DFT results

PET-OMAD-S (machine-learned potential) run on MgSc2Ir(110) [P4/mmm, tetragonal], d_slab = 13.2 Å finished: surface energy = 1.12 J/m2
HSE06 run on ScInZnSe3 [P21/m, monoclinic], neutral zinc monovacancy, 24-atom host supercell finished: computed widest gap near the Fermi level = 1.345 eV, computed gap between filled and empty levels = 0.000 eV